DFT results

According to r²SCAN+rVV10, C40 NbSi2 (P6222) has a density of states within about 0.2 eV of the Fermi level of 0.352 states/eV per atom.
According to MS-PBEl, orthorhombic NbCr₂Si (niobium chromium silicide) (Ama2) (cell parameters taken from Ta₂NbSi) (remark: doubtful) has a density of states within about 0.2 eV of the Fermi level of 0.767 states/eV per atom, a spin polarisation near the Fermi level of -2.98 % and a largest spin moment on one atom of 3.265 μB.
According to DFT (PBEsol), ZrNiSn (P63mc) (on the lattice of ZrPdSn) has a density of states within about 0.2 eV of the Fermi level of 0.252 states/eV per atom, a Drude plasma energy (in the basal plane) of 1.710 eV, a resistivity times mean free path, ρλ (mean over directions) of 70.46 10⁻¹⁶ Ω m² and a resistivity times mean free path, ρλ (in the basal plane) of 61.18 10⁻¹⁶ Ω m².
According to mBEEF, NiAs-type CoS (P63/mmc) has a density of states within about 0.2 eV of the Fermi level of 0.467 states/eV per atom and a mean Fermi velocity of 4.328 10⁵ m/s.
According to optB88-vdW, AgCuCdPbSe4 (I-4) has a density of states within about 0.2 eV of the Fermi level of 0.260 states/eV per atom.
According to hybrid DFT (HSE06), CaZnAgGa (F-43m) has a density of states within about 0.2 eV of the Fermi level of 0.331 states/eV per atom and a mean Fermi velocity of 8.900 10⁵ m/s.
At the HSEsol level, hexagonal tantalum nitride (P-62m) shows a density of states within about 0.2 eV of the Fermi level of 0.066 states/eV per atom.
At the optPBE-vdW level, orthorhombic Hf₄C₃O (Cmmm) shows a density of states within about 0.2 eV of the Fermi level of 0.225 states/eV per atom.
According to DFT (r2SCAN), tetragonal Ti-Ta compound TiTa₂ (I4/mmm) has a density of states within about 0.2 eV of the Fermi level of 1.770 states/eV per atom, a mean Fermi velocity of 3.356 10⁵ m/s, a Drude plasma energy (mean over directions) of 6.290 eV, a Drude plasma energy (in the basal plane) of 6.705 eV, a Drude plasma energy (along c) of 5.364 eV and a resistivity times mean free path, ρλ (mean over directions) of 4.914 10⁻¹⁶ Ω m².
According to SOGGA, orthorhombic Ti₂CuB₂ (titanium copper boride) (Cmmm) has a density of states within about 0.2 eV of the Fermi level of 0.402 states/eV per atom.
According to LDA+SOC, tetragonal MnGaGe (manganese gallium germanide) (P4/nmm) (-0.8% uniaxial strain parallel to [100]) has a density of states within about 0.2 eV of the Fermi level of 0.725 states/eV per atom, a largest spin moment on one atom of 2.056 μB and a largest orbital moment on one atom, in size of 0.029 μB. Experiment gives unstrained MnGaGe (Cu2Sb type, P4/nmm) an ordered moment of 1.66 μB (for Mn, M(I) site).
At the hybrid DFT (HSE06) level, orthorhombic Hf₂CN (Pmmn) shows a density of states within about 0.2 eV of the Fermi level of 0.148 states/eV per atom.